DFT results

Within LDA, a neutral Nb vacancy in ScNbSi (P4/nmm) (24-atom cell, from the pure elements) (remark: doubtful: it includes the strain energy of another functional's geometry) is found to have an E<sub>form</sub> of 2.69 eV.
Within r2SCAN+SOC, W substituting for Ti in L12 TiIr3 (Pm-3m) (1 in 8) is found to have an electronic density of states near the Fermi level (within about 0.4 eV) of 0.610 states/eV per atom.
The (001) face of Rh<sub>4</sub>Co intermetallic (C2/m, No. 12) (slab thickness = 11.2 Å) was studied in EV93, where its magnetic moment equals 0.53 μ_B/atom.
Within LDA, the (110) face of Sc<sub>8</sub>AgGa<sub>2</sub> intermetallic (C2/m, No. 12) (slab thickness = 4.4 Å) is found to have a work function Φ of 3.21 eV.
A 2D slab of H3 Hg1 P1 (P2<sub>1</sub>/m, No. 11) (3 ML) was studied in vdW-DF-cx, where its theoretical minimum direct band gap equals 2.342 eV.
The point defect Ta<sub>Hf</sub> (site 2 of 2) in Hf<sub>2</sub>ZrTi<sub>3</sub>N<sub>6</sub> (hafnium zirconium titanium nitride) (P3m1, No. 156) (site fraction 1/8) was studied in PBEsol (remark: doubtful: the average over energy may be far from the value at the Fermi level itself, and can even change the other way), where its electronic density of states near the Fermi level (within about 0.4 eV) equals 0.321 states/eV per atom.
the (11-20) Br1 Cl2 Cs3 surface (P-3m1, No. 164) (slab thickness = 12.4 Å) was studied in PBEsol+D3(BJ), where its E<sub>vac</sub> − E<sub>CBM</sub> equals 0.73 eV.
Within PBEsol, the neutral point defect V<sub>Ga</sub> (site 1 of 2) in ordered LaGa<sub>0.8</sub>Al<sub>0.2</sub> (P4/mmm, No. 123) (supercell size: 40 atoms, reference: pure elements) is found to have an E<sub>form</sub> of 1.40 eV.
UN<sub>2</sub> (uranium nitride) (Fm-3m, No. 225) was studied in HISS, where its theoretical band gap equals 1.79 eV.
The point defect Sb<sub>S</sub> (site 1 of 3) in hexagonal Ga<sub>2</sub>S<sub>3</sub> (site fraction 1/18) was studied in HSE06, where its energy of substitution equals 2.35 eV.
A neutral Au vacancy (site 1 of 2) in PtAu2Zn (I-4m2) (32-atom cell, from the pure elements) was studied in r2SCAN, where its E<sub>form</sub> equals 0.84 eV.
the (001) La5 P4 S1 surface (I4/mmm, No. 139) (slab thickness = 14.9 Å) was studied in PBEsol, where its electronic density of states near the Fermi level (within about 0.2 eV) equals 0.233 states/eV per atom.
Within PBEsol, the (110) face of Sc<sub>3</sub>RhAu<sub>2</sub> intermetallic (P4/mmm, No. 123) (slab thickness = 9.3 Å) is found to have a specific surface energy of 1.30 J m-2.
The (001) face of Ca<sub>2</sub>FeN<sub>2</sub> (calcium iron nitride) (C2/m, No. 12) (slab thickness = 16.9 Å) was studied in PBEsol (remark: not the ground state), where its magnetic moment equals 0.39 μ_B/atom.
The point defect Te<sub>S</sub> in As1 Fr1 Na2 S4 (I-42m, No. 121) (site fraction 1/16) was studied in PET-MAD-S 1.6 (machine-learned potential), where its energy of substitution equals 0.72 eV.
Within r2SCAN, Hg1 S1 Se4 Zn4 (F222, No. 22) is found to have a volume of 23.3 Å^3/atom.
Sn2PtSe2S4 (Cm) was studied in rev-vdW-DF2, where its ΔE<sub>mix</sub> vs. C2/m Sn<sub>2</sub>PtS<sub>6</sub> and C2/m Sn<sub>2</sub>PtSe<sub>6</sub> equals 15.42 meV/atom.
Sc<sub>4</sub>TiN<sub>4</sub> (scandium titanium nitride) (I4/m, No. 87) was studied in BEEF-vdW, where its electronic density of states near the Fermi level (within about 0.4 eV) equals 0.439 states/eV per atom.
Sc2RuNi (P4/mmm) was studied in PBEsol, where its electronic density of states near the Fermi level (within about 0.2 eV) equals 0.413 states/eV per atom, its polycrystalline shear modulus in the Voigt-Reuss-Hill approximation equals 63.63 GPa, its Hill-averaged Young's modulus equals 165.1 GPa, its elastic stiffness c11 equals 247.0 GPa, its elastic stiffness c12 equals 88.09 GPa and its elastic stiffness c13 equals 81.08 GPa.
Within r2SCAN+rVV10, Cl2 Mn1 O2 Sn2 (C2/m, No. 12) (remark: not the ground state) is found to have a conduction-band effective mass of 0.44 mₑ.
Within PET-OMat-S (machine-learned potential), the (110) surface of Pd3AuZn4 (P4/mmm) (10.2 Å film) is found to have a specific surface energy of 1.07 J m-2.
Within HSE06, Sn substituting for Ti in TiCr2 (Fd-3m) (1 in 8) is found to have an electronic density of states near the Fermi level (within about 0.4 eV) of 0.426 states/eV per atom.
The (100) surface of Au2Zn2In (P4/mbm) (3.9 Å film) was studied in HSE06, where its theoretical band gap equals 0.00 eV.
Within HSE06, the point defect Bi<sub>Cd</sub> in CdPdPt<sub>2</sub>O<sub>6</sub> (cadmium palladium platinum oxide) (Cmmm, No. 65) (site fraction 1/4) is found to have a theoretical largest spacing between adjacent energy levels near the Fermi level of 1.549 eV and a theoretical HOMO-LUMO gap of 0.000 eV.
Cd substituting for Ag (site 3 of 7) in Ag7Al3 (Pm) (1 in 28) was studied in HSE06, where its electronic density of states near the Fermi level (within about 0.4 eV) equals 0.210 states/eV per atom.
Within EAM (force field), Ag<sub>2</sub>Al<sub>7</sub> intermetallic (P-31m, No. 162) is found to have a B<sub>0</sub> of 94 GPa.
Within rev-vdW-DF2, ordered Hf<sub>0.75</sub>Ti<sub>0.25</sub>Se<sub>2</sub> (R-3m, No. 166) is found to have a volume of 24.8 Å^3/atom.
Within r2SCAN+rVV10+SOC, the neutral point defect Pd<sub>La</sub> (18-fold site) in LaPdNi<sub>3</sub>B (lanthanum palladium nickel boride) (P6/mmm, No. 191) (36-atom host supercell) is found to have an electronic density of states near the Fermi level (within about 0.4 eV) of 0.404 states/eV per atom.
Within LAK, O1 S2 W1 (P6/mmm, No. 191) (remark: doubtful: it includes the strain energy of another functional's geometry) is found to have a formation enthalpy of -0.86 eV/atom.
Within HSEsol, the (110) face of Ru<sub>4</sub>FeGa<sub>5</sub> intermetallic (P4/mmm, No. 123) (slab thickness = 8.4 Å) is found to have an electronic density of states near the Fermi level (within about 0.2 eV) of 0.387 states/eV per atom, a spin polarization P close to the Fermi level of -14.87 % and a largest on-site spin moment of 3.054 Bohr magnetons.
The point defect P<sub>Te</sub> (site 3 of 3) in Pt3 S5 Sn1 Te3 (P1, No. 1) (site fraction 1/6) was studied in r2SCAN+D3(BJ), where its electronic density of states near the Fermi level (within about 0.4 eV) equals 0.244 states/eV per atom.
Within PBEsol, Al4 B1 In1 P6 (Cm, No. 8) is found to have a directional harmonic mean hole mass ⟨1/m<sub>h</sub>*⟩⁻¹ of 0.316 mₑ.